With HISS, we obtain for Au replacing Al (AuAl) in corundum (Al2O3) (net spin 2 μB at charge 0 and 1 μB at charge -1) (remark: such values missed their lab check) an emission width at 0 K (electron capture at charge 0) of 0.66 eV and an emission width at 0 K (hole capture at charge -1) of 0.64 eV. With HISS, we obtain for As replacing Al (AsAl) in wurtzite AlN (net spin 1 μB at charge -3 and 0 μB at charge -4) (remark: one charge is never the lowest (negative U); an unsure charge correction; such values missed their lab check) an emission width at 0 K (hole capture at charge -4) of 0.53 eV. Calculations on Sr replacing Hf (SrHf) in o-HfO2 (Pca2_1, no. 29) (net spin 1 μB at charge -1 and 0 μB at charge -2) with HISS (remark: one charge is never the lowest (negative U); such values missed their lab check) yield an emission width at 0 K (electron capture at charge -1) of 0.65 eV. With r2SCAN meta-GGA, we obtain for substitutional Te paired with substitutional Te (TeSi–TeSi) in c-Si (net spin 0 μB at charge +2 and 1 μB at charge +1) (remark: it has rearranged away from the named sites; depends on the cell's size; such values missed their lab check) an emission width at 0 K (electron capture at charge +2) of 0.04 eV and an emission width at 0 K (hole capture at charge +1) of 0.05 eV. Calculations on La replacing Zr paired with a missing O atom (LaZr–VO) in ordered Hf0.5Zr0.5O2 (Pc, no. 7) (on the O site with 1 Hf + 2 Zr neighbours at a mean 2.11 Å, net spin 0 μB at charge -1 and 1 μB at charge -2) with DD-r²SCAN (remark: one charge is never the lowest (negative U); the host also self-traps holes; such values missed their lab check) yield an emission width at 0 K (hole capture at charge -2) of 0.50 eV. With HISS, we obtain for Al replacing Si paired with a Si-on-N antisite defect (AlSi–SiN) in beta-Si3N4 (on the N site with 3 Si neighbours at a mean 1.73 Å, net spin 1 μB at charge +3 and 0 μB at charge +2, in a metastable form at charge +3) (remark: it has rearranged away from the named sites; one charge is never the lowest (negative U); such values missed their lab check) an emission width at 0 K (electron capture at charge +3) of 0.65 eV. With HSE06 hybrid DFT, we obtain for W replacing In paired with a missing Ga atom (WIn–VGa) in ZnGaInO4 (P2/m, no. 10) (with its cations ordered, on the In site with 6 O neighbours at a mean 2.19 Å, net spin 2 μB at charge +2 and 1 μB at charge +1) (remark: such values missed their lab check) an emission width at 0 K (electron capture at charge +2) of 0.44 eV. Calculations on Bi on Hf's site in HfSiO4 (I41/amd) (net spin 0 μB at charge +1 and 1 μB at charge 0) with r2SCAN meta-GGA (remark: such values missed their lab check) yield an emission width at 0 K (electron capture at charge +1) of 0.62 eV. Calculations on Se replacing O (SeO) in monoclinic Ga2O3 (on the O site with 3 Ga neighbours at a mean 1.91 Å, net spin 1 μB at charge +1 and 0 μB at charge 0) with DD-r²SCAN (remark: one charge is never the lowest (negative U); the host also self-traps holes; such values missed their lab check) yield an emission width at 0 K (hole capture at charge 0) of 0.46 eV. Calculations on N replacing O (NO) in bixbyite Y2O3 (net spin 1 μB at charge +4 and 2 μB at charge +3, in a metastable form at charge +3) with HISS (remark: it has rearranged away from the named sites; one charge is never the lowest (negative U); a lower electronic state was found; such values missed their lab check) yield an emission width at 0 K (electron capture at charge +4) of 0.50 eV. With HSE06 hybrid DFT, we obtain for C on O's site in hexagonal La2O3 (P-3m1) (net spin 0 μB at charge +6 and 1 μB at charge +5, in a metastable form at charge +5) (remark: it has rearranged away from the named sites; one charge is never the lowest (negative U); an unsure charge correction; one vibration describes it poorly; the host also self-traps holes; such values missed their lab check) an emission width at 0 K (hole capture at charge +5) of 0.37 eV. With r2SCAN meta-GGA, we obtain for Li on C's site in C (Fd-3m) (net spin 3 μB at charge 0 and 2 μB at charge -1) (remark: the spin is unsure; such values missed their lab check) an emission width at 0 K (hole capture at charge -1) of 0.26 eV. With DD-r²SCAN, we obtain for a missing As atom (VAs) in cubic BAs (F-43m, no. 216) (net spin 1 μB at charge 0 and 0 μB at charge -1) (remark: the same atoms are lower as another defect; the spin is unsure; may be a broken-symmetry spin state; such values missed their lab check) an emission width at 0 K (electron capture at charge 0) of 0.10 eV and an emission width at 0 K (hole capture at charge -1) of 0.10 eV.